DFT results

DFT-PBEsol gives CsYIn₂Br₃Cl₃ (space group P1, triclinic) a low-frequency dielectric constant of 11.8.